Simulation summary

Compound  Space group  Case  Functional  Remark  Result
Na2PbCdCl6  R3  -  HISS  -  computed largest gap near EF 4.999 eV; computed gap between the highest occupied and lowest unoccupied levels 4.999 eV
ordered In₀.₁₂₅Al₀.₈₇₅N  Cm  neutral Al-site vacancy (site 2 of 5), 32-site supercell, all Δμ = 0 relative to the elemental phases  SevenNet-l3i5 (machine-learned potential)  -  E_form 8.84 eV
Mg4AgCu  I422  (100) surface, 9.7 Å film  HISS  -  computed energy gap 0.00 eV
MgPtAs  F-43m  (110) surface, 8.6 Å film  vdW-DF3-opt2  -  electron work function 4.38 eV
FrGaSSe  P-1  -  HLE16  -  hole conductivity effective mass (directional harmonic mean) 3.215 m_e
Sn4GeC3  Cm  -  r2SCAN meta-GGA  -  volume per atom 19.2 A^3/atom
MgZr2Au3  -  (101) film, about 12 Å thick ({301} on the underlying tetragonal axes), with Hg for the outermost Au  BLYP  -  electron work function 3.54 eV
Sc4C2F3  P-3m1  -  DFT-LDA  doubtful: it includes the strain energy of another functional's geometry  formation energy -2.26 eV atom⁻¹
AuInZr  P6₃/mmc  -  r2SCAN meta-GGA  -  density of states N(E) averaged over approximately EF ± 0.4 eV 0.388 states/eV per atom
Sc4IrAl3  Pmmm  neutral Ir-on-Sc antisite (next to 4 Al, 4 Ir and 6 Sc), 32-atom cell, from the pure elements  r²SCAN+SOC  -  E_form 0.83 eV
BaCd₂Rb₂S₂Se₂  Cm  -  HSE06 hybrid DFT  -  enthalpy of mixing ΔH_mix from the C2/m end members Rb₂BaCd₂Se₄ and Rb₂BaCd₂S₄ 1.994 meV/atom
SnSe  I4/mmm  S substituting for Se, 1 in 18  DFT (PBEsol)  -  energy of substitution -0.05 eV
ordered Sb₂S₁.₅Te₁.₅  P2/m  ultrathin sheet, 2L  TPSS  doubtful: the gap is so narrow that the bands may be crossed or inverted  computed direct gap Eg,dir 0.336 eV
Al₇As₄GaSb₄  R3  neutral Al-on-Sb antisite defect (next to 4 Al), 32-site supercell, all Δμ = 0 relative to the elemental phases  HSE06 hybrid DFT  doubtful: it includes the strain energy of another functional's geometry  E_form 2.19 eV
KIrS2  -  (11-20) film, about 11 Å thick (on the ordered crystal's own axes)  DFT (PBEsol)  -  EA 3.00 eV
O₆Os₂Sr  P-31m  (10-11) face, 6.8 Å thick film  DFT (PBEsol)  -  VBM depth below vacuum 4.09 eV